Q: What does r²SCAN on HSE06 geometries give for the (H_i–Sc_Al) defect complex in wurtzite aluminum nitride (charge 0, spin 1/2, about Cs symmetry, nucleus: N with 4 Al at 1.89 to 1.93 Å and 1 H at 2.09 Å, 2.09 Å from the atom with the most spin, mean of 2 alike) (remark: this charge is never the stable one; in a test radical the isotropic part was over 25% off the all-electron value)?
A: The isotropic ¹⁴N hfcc is 13.7 MHz and the ¹⁴N anisotropic hyperfine constant b (A∥ = a + 2b) is 3.99 MHz.

Task: estimate the DD-PBE0 on HSE06 geometries result for the point defect Pd_Ga in hexagonal gallium nitride (charge -1, spin 1, about Cs symmetry, nucleus: N with 3 Ga at 1.91 Å and 1 Pd at 2.14 Å, 2.14 Å from the atom with the most spin).
Answer: isotropic ¹⁴N hfcc 16.6 MHz, ¹⁴N anisotropic hyperfine constant b (A∥ = a + 2b) 4.90 MHz, ¹⁴N nuclear quadrupole coupling constant 0.33 MHz and Voronoi spin population of the atom 0.212 electrons